Calculated properties

CoTeBr (space group #59), ultrathin sheet, 2L by r2SCAN+rVV10 → cleavage energy 0.32 J/m²
HfZr₂AuN (space group #123) by optB86b-vdW → volume 17.2 Å³ per atom
MgRh₂ (space group #227) by TPSS → formation energy -0.17 eV per atom
TaIr2Cu (space group P4/mmm) by AM05 → density of states within about 0.4 eV of the Fermi level 0.290 states/eV per atom
MnFeAl₄ (space group #123) by PBEsol+SOC → magnetic moment 0.16 μB per atom
(101̄0) Sc₂HfB₆ surface (space group #191), 14.1 Å slab by DFT (r2SCAN) → mean distance to the nearest neighbour 2.005 Å, distance between the film's outermost nuclei 12.79 Å, shortest distance between two atoms 1.642 Å
Al₄PAsSb₂ (space group #38), neutral aluminum on the antimony site (Al_Sb), 48-atom supercell by hybrid DFT (HSE06) (remark: doubtful: the result may owe much to the strain of another method's geometry) → calculated widest gap near the Fermi level 0.234 eV, calculated gap between filled and empty levels 0.198 eV, net spin moment of the cell 0.000 μB, largest spin moment on one atom 0.001 μB
Sn2GeS2Se4, sheet by hybrid DFT (HSE06) → calculated band gap 1.18 eV
(110) Co₅GeSi₄ surface (space group #83), 9.1 Å slab by BEEF-vdW → density of states within about 0.2 eV of the Fermi level 0.555 states/eV per atom
Ca2AgZn4Ge3 (space group P-4m2), neutral Ca vacancy, 30-atom cell, from the pure elements by DFT (r2SCAN) (remark: doubtful: it includes the strain energy of another functional's geometry) → formation energy 2.93 eV
(100) K₃F₂Br surface (space group #71), 10.7 Å slab by WC → electron affinity 0.63 eV
(0001) Y₄Zr₃O₁₂ surface (space group #148), 8.8 Å slab by DFT (r2SCAN) → surface energy 0.97 J/m²
PdAuBi₆ (space group #148), neutral gold monovacancy (V_Au), 32-atom supercell by DFT (r2SCAN) → density of states within about 0.4 eV of the Fermi level 0.492 states/eV per atom
(101̄1) Pt₂Sn₃ surface (space group #167), 11.1 Å slab by DFT (r2SCAN) → work function 4.42 eV
Ca₃MgO₄ (space group #47), gold substitutional on magnesium (Au_Mg), site fraction 1/4 by DFT (r2SCAN) → lattice constant a 3.293 Å, lattice constant b 4.810 Å, lattice constant c 6.564 Å, mean distance from the doped site to its 6 nearest neighbours 2.451 Å, change in volume per atom 1.957 %
In₅GaSe₄S₂ (space group #156) by M11 → calculated widest gap near the Fermi level 5.405 eV, calculated gap between filled and empty levels 5.405 eV
ZrTa5Mo6 (space group C2/m), neutral Zr-on-Mo antisite (14-fold site), 24-atom cell by DFT (r2SCAN) → density of states within about 0.4 eV of the Fermi level 0.895 states/eV per atom
V5Mo (space group C2/m) by DFT (r2SCAN) → shortest distance between two atoms 2.566 Å
CuAg3Br2Cl6 (space group Cm) by r2SCAN+D3(BJ) (remark: doubtful: the cells may be in different spin or electronic states, so their differences needn't come from the stated change) → energy of mixing from Ag2BrCl3 and Cu2BrCl3 in the Pm structure 10.69 meV/atom
AgCu₄Zn₈ (space group #12), gold substitutional on zinc (Au_Zn) (12-fold site), site fraction 1/16 by DFT (r2SCAN) → lattice constant a 9.935 Å, lattice constant b 8.465 Å, lattice constant c 4.980 Å, mean distance from the doped site to its 12 nearest neighbours 2.751 Å, change in volume per atom 1.637 %
Pd3Au2In3 (space group P63/mcm), Pt substituting for Au, 1 in 8 by PET-OMAD-S (machine-learned potential) → substitution energy -0.05 eV
Cs₂HgSnTe₄ (space group #121), indium substitutional on mercury (In_Hg), site fraction 1/4 by hybrid DFT (HSE06) (remark: doubtful: it includes the strain energy of another functional's geometry) → substitution energy -0.01 eV
MnAu₅Cu₆ (space group #71) by DFT (r2SCAN) → lattice constant a 3.941 Å, lattice constant b 7.282 Å, lattice constant c 12.01 Å, density 13.70 g/cm³, mean distance to the nearest neighbour 2.668 Å, shortest distance between two atoms 2.646 Å
(110) LaYAgCu surface (space group #99), 10.0 Å slab by SevenNet-l3i5 (machine-learned potential) → surface energy 0.54 J/m²